First-principles data

formula, symmetry, case, method, result
Au₂Cl₃₀Na₈Te₅, P1̄, -, r2SCAN+rVV10, ρ 3.17 g/cc; E_compound − E_competing phases 33 meV per atom
Mg₂S₂Se₆Sn₃, P2₁3, Cuᵢ, r2SCAN+rVV10, volume change on inserting one Cu atom 5.7 Å³; ΔM_tot of the cell on adding one Cu atom 0.00 μB
CuMgF6, P-1, -, r2SCAN+rVV10, ρ 3.84 g/cc; E_compound − E_competing phases 86 meV per atom; cohesive energy (E_coh) 3.64 eV atom⁻¹
ordered Hg₀.₅Zn₀.₅GeP₂, I4̄, -, HSE06 hybrid DFT, calculated band gap Eg 1.77 eV
Ag₂HgO₄Ti, P2/c, -, HSE06 hybrid DFT, ΔHf -1.23 eV atom⁻¹
AsIn₆P₅, P3m1, -, HSE06 with spin-orbit coupling, "Eg,dir − Eg (HSE06+SOC) 0.00 eV; SOC-induced band gap narrowing (HSE06) 0.10 eV"
As₆Mg₄Rh₇, Im3̄m, -, revTPSS, total magnetic moment per atom 0.00 μB/atom
Ag₂SbSc₅, I4/mcm, -, r2SCAN+rVV10, calculated band gap Eg 0.00 eV
Nb₈Sb₇SnZr₈, P4mm, -, r2SCAN meta-GGA, bulk modulus B 134 GPa
AgInS₂Se₂Sn, Imma, -, r2SCAN+rVV10, total magnetic moment per atom 0.00 μB/atom
RhTcV₆(105), I4/mmm, -, r2SCAN meta-GGA, surface energy per unit area 3.28 J m⁻²
Bi₈Ca₁₂NbS₁₆Sc₁₁, P3̄m1, -, HSE06 hybrid DFT, calculated band gap Eg 0.00 eV
LuTa3ReOs3, R-3m, (21-31) surface, r2SCAN meta-GGA, surface energy per unit area 2.83 J m⁻²
N₄₈RuW₇Zr₂₄, Cm, -, r2SCAN meta-GGA, V/N 12.4 Å³/atom
InBO₃ (indium(III) borate), R32, -, r2SCAN meta-GGA, ΔHf -2.20 eV atom⁻¹
Na2Sc5AlSn2O2, I4/mmm, -, r2SCAN meta-GGA, ρ 3.78 g/cc; E_compound − E_competing phases 87 meV per atom; cohesive energy (E_coh) 4.55 eV atom⁻¹; Fermi-level density of states 0.12 per eV per atom